Calculated properties

Within MACE-MPA-0 (machine-learned potential), hexagonal Pd4GeGa (P-6m2) is found to have an elastic constant C11 of 179.5 GPa, an elastic constant C12 of 196.8 GPa, an elastic constant C13 of 101.2 GPa, an elastic constant C33 of 197.4 GPa and an elastic constant C44 of 23.33 GPa.
Within PBEsol, monoclinic Sn2Ge5Se7 (C2/m) (-3% uniaxial strain along [001], other dimensions held) is found to have a mean distance to the nearest neighbour of 2.747 Å, a shortest distance from Ge to its first shell of neighbours of 2.706 Å and a longest distance from Ge to its first shell of neighbours of 2.854 Å.
Within AM05, NbGa3 (I4/mmm) is found to have a density of states within about 0.2 eV of the Fermi level of 0.168 states/eV per atom.
Within PET-MAD-S 1.6 (machine-learned potential), rhombohedral Bi2P2Se3 (R-3m) (remark: doubtful: it relaxed to a cell whose proportions differ from the given one's by over 8%) is found to have an elastic constant C44 of 7.67 GPa.
Within LDA, orthorhombic titanium dioxide (Pnma) (remark: doubtful: it includes the strain energy of another functional's geometry) is found to have an energy relative to the C2/m structure of 88.90 meV/atom.
Within PBEsol, cubic TbIn2Ga (Fm-3m) (on the lattice of TbAg2Ga) is found to have a mean distance to the nearest neighbour of 2.918 Å and a mean distance from the In site to its 8 nearest neighbours of 2.918 Å.
Within SevenNet-0 (machine-learned potential), monoclinic BeHgZn2Te4 (C2) (+1.6% biaxial strain in the (001) plane) is found to have a volume of 29.7 Å³/atom.
Within rev-vdW-DF2, Na2ClI (Amm2) is found to have a computed smallest direct gap of 3.182 eV.